When Au substituting for Ni in CoNi2Al3 [P-3m1] (8.33% Au) is calculated with DFT-PBEsol, the density of states within about 0.4 eV of the Fermi energy is 0.570 states/eV per atom.
We ran DFT-PBE on a neutral N self-interstitial in ordered Ta0.5Nb0.5N [Imm2] (simulation box of 32 atoms) and found that its density of states within about 0.4 eV of the Fermi energy is 0.136 states/eV per atom.
When a Ga dopant on a Mn site in Ba2Mn2Bi2O [P63/mmc] (25% Ga-doped) is calculated with rev-vdW-DF2 (remark: not the ground state), the density of states within about 0.4 eV of the Fermi energy is 0.443 states/eV per atom, the spin polarization around the Fermi energy is -33.48 %, the net spin magnetic moment per cell is 14.32 μB and the max. atomic spin moment m_s is 4.039 μB.
When a neutral vanadium monovacancy (site 2 of 2) in TiV3O8 [Cmmm] (simulation box of 24 atoms) is calculated with revPBE, the density of states within about 0.4 eV of the Fermi energy is 0.068 states/eV per atom, the spin polarization around the Fermi energy is 37.03 %, the net spin magnetic moment per cell is 1 μB and the max. atomic spin moment m_s is 0.465 μB.
When a P dopant on a S site (4-fold site) in AgTaS3 [Cmcm] (8.33% P-doped) is calculated with optB88-vdW, the density of states within about 0.4 eV of the Fermi energy is 0.182 states/eV per atom.
When MnFeCo2Ni4 [Pmm2] is calculated with DFT (LDA), the density of states within about 0.4 eV of the Fermi energy is 1.178 states/eV per atom, the spin polarization around the Fermi energy is -0.87 % and the max. atomic spin moment m_s is 2.747 μB.
We ran r²SCAN+rVV10 on a neutral Sn monovacancy in SnReS4 [P-6m2] (simulation box of 24 atoms) and found that its density of states within about 0.4 eV of the Fermi energy is 0.509 states/eV per atom.
We ran DFT-r2SCAN on neutral Si on the Ga site in ThGaSi [I-4m2] (simulation box of 30 atoms) and found that its density of states within about 0.4 eV of the Fermi energy is 0.603 states/eV per atom.
When rock-salt AlAs [Fm-3m] is calculated with PBE+D3(BJ), the density of states within about 0.4 eV of the Fermi energy is 0.359 states/eV per atom.
We ran r²SCAN+rVV10 on a neutral Ta-on-Nb antisite in TaNbAsP [Imm2] (36-atom cell) and found that its density of states within about 0.4 eV of the Fermi energy is 0.191 states/eV per atom.
When Ge substituting for P (4-fold site) in WP2 [Cmc21] (1 in 24) is calculated with PW91, the density of states within about 0.4 eV of the Fermi energy is 0.205 states/eV per atom.
When Ti2TaVSi4 [Pmmm] is calculated with AM05, the density of states within about 0.4 eV of the Fermi energy is 0.595 states/eV per atom.